When rhombohedral CMoNZr (#160) (under an applied pressure of 12 GPa) is calculated with r2SCAN, the unit-cell edge length a is 3.143 Å, the cell parameter along the c axis is 15.29 Å, the calculated density is 8.116 g/cc, the average nearest-neighbour interatomic distance is 2.188 Å, the shortest Zr nearest-neighbour distance is 2.243 Å and the largest Zr–ligand distance in the first coordination shell is 2.245 Å.